According to PBEsol on HSE06 geometries, a nearest-neighbor V_B–C_N pair in c-BN (charge 0, spin 1, about C3v symmetry, nucleus: B with 4 N at 1.53 to 1.58 Å, 1.53 Å from the atom with the most spin, mean of 3 alike) has an a_iso(¹¹B) of -5.74 MHz, an axial part b of the boron-11 hyperfine tensor (where A∥ = a + 2b) of 0.97 MHz and a local spin population from Voronoi analysis of -0.001 electrons.